DFT results

Mg3SeTe2(010) (Cc) (t_film = 6.7 Å) was studied in DFT-PBEsol, where its surface formation energy equals 0.44 J/m^2. The (110) surface of SrHN (Cmcm) (12.0 Å film) was studied in SCAN, where its conduction band minimum below the vacuum level equals 1.49 eV. Within r2SCAN+SOC, Ag3Sc2Mg2 (R-3m) is found to have an enthalpy of formation of -0.18 eV atom⁻¹. Within DFT-HSE06, Br replacing Cl (site 1 of 2) in MnPbNa2Cl6 (R3) (1/24 substitution) is found to have a theoretical width of the largest electronic gap close to EF of 4.456 eV, a theoretical occupied-unoccupied gap of 4.456 eV, a net spin magnetization integrated over the cell of 20 μB and a maximum local spin moment of 4.629 μB. Within DFT-PBEsol, InZnBa2(110) (Fm-3m) (t_film = 14.5 Å) is found to have a surface formation energy of 0.50 J/m^2. Within MACE-MPA-0 (machine-learned potential), AlGa3BAs5 (Cm) is found to have a softest optical mode frequency at q = 0 (negative if unstable) of 70.54 cm-1. A neutral Au monovacancy in Bi2AuPt (R-3m) (28-atom supercell, referenced to the pure elements) was studied in DFT-r2SCAN, where its E_f equals -0.09 eV. Within WC, Li2NaTeF (P4/mmm) is found to have a G_Hill of 29.32 GPa, an E_Hill of 71.61 GPa, a mixing enthalpy with respect to Pm-3m Na3TeF and Pm-3m Li3TeF of 44.93 meV per atom, a Voigt-Reuss-Hill Poisson ratio ν_VRH of 0.221, a longitudinal sound speed in the polycrystalline material of 4.764 km/s and a vt (polycrystal) of 2.850 km/s. The neutral Te self-interstitial in Cd6Se5Te (Pmm2) (calculated in a cell of 24 atoms) was studied in DD-RSH-CAM, where its theoretical width of the largest electronic gap close to EF equals 1.281 eV and its theoretical occupied-unoccupied gap equals 1.281 eV. A neutral Hf-on-Ga antisite defect in GaCo3Hf3 (Cmcm) (42-atom supercell, referenced to the pure elements) was studied in DFT-r2SCAN, where its E_f equals 1.30 eV. Within DFT-HSE06, a neutral Mo vacancy (site 2 of 2) in Ta4WMo3 (Pmmm) (32-atom cell) is found to have a density of states within about 0.4 eV of the Fermi energy of 0.701 states/eV per atom. Within DFT (LDA), Cu replacing Ru (site 1 of 4) in Al8CoRu7 (Cmmm) (1/14 substitution) is found to have a density of states within about 0.4 eV of the Fermi energy of 0.692 states/eV per atom.